First-principles data

| Compound | Symmetry | System | Functional | Remark | Density of states within about 0.4 eV of the Fermi level [states/eV per atom] |
|---|---|---|---|---|---|
| tetragonal SnRh2Ti | I4/mmm | neutral Sn on the Ti site (SnTi), 32-atom supercell | PBEsol | doubtful: the average over energy may be far from the value at the Fermi level itself, and can even change the other way | 0.602 |
| orthorhombic ZnAu3Ba4 | Pmm2 | - | LDA | - | 0.748 |